Simulation summary

Formula  Symmetry  Case  Functional  Remark  Result
In₂MgSr  Fm-3m  -  DFT-LDA  -  modulus of rigidity (Hill average) 14.88 GPa; isotropic Young's modulus in the Voigt–Reuss–Hill (VRH) scheme 39.84 GPa; elastic tensor component C11 59.76 GPa; elastic tensor component C12 31.79 GPa; elastic tensor component C44 15.51 GPa; ν_VRH 0.339
ordered CdS₀.₇₅Te₀.₂₅  Cm  -0.5% uniaxial strain parallel to [100]  Stillinger-Weber (force field)  -  strain-induced change in total energy 0.187 meV/atom; axial stress under uniaxial loading (tensile positive) -0.458 GPa
Au2Mg3  R-3m  -  DFT (PBEsol)  -  formation energy per atom -0.27 eV per atom
ScLuO₂BrCl  Pmm2  -  SevenNet-l3i5+D3(BJ) (machine-learned potential)  -  formation energy per atom -3.06 eV per atom
Al₃GaIn₂Sb₆  P-4m2  -  r2SCAN meta-GGA  -  direction-averaged hole mass m_h (harmonic mean) 0.129 mₑ
GaZnZr₄  I422  -  r2SCAN meta-GGA  -  average DOS within approximately ±0.4 eV of the Fermi level 0.893 states/eV per atom
ordered PdGe₀.₅Si₀.₅  Pmc2₁  -  MACE-MPA-0 (machine-learned potential)  -  formation energy per atom -0.49 eV per atom
Al5As2P3  R3m  +1.5% biaxial strain in the (0001) plane  r2SCAN meta-GGA  -  frequency of the lowest Γ-point optical mode (negative values denote imaginary frequencies) 65.29 1/cm; average high-frequency dielectric constant 7.720; static refractive index n(0) averaged over directions 2.778; birefringence (n_e − n_o) -0.028
Mg₃BeSe₂Te₂  Pmm2  -  r2SCAN meta-GGA  without LO-TO splitting  highest phonon wavenumber at q = 0 (without LO–TO splitting) 454 1/cm
BiNiTe  P3m1  -  HSE06 hybrid DFT  -  average DOS within approximately ±0.4 eV of the Fermi level 0.338 states/eV per atom
potassium hexafluoroarsenate(V) (KAsF₆)  R-3  -  DFT (PBEsol)  -  formation energy per atom -2.46 eV per atom
CuMnAs  P4/nmm  -  CHGNet 0.3.0 (machine-learned potential)  not the ground state; without LO-TO splitting  highest phonon wavenumber at q = 0 (without LO–TO splitting) 187 1/cm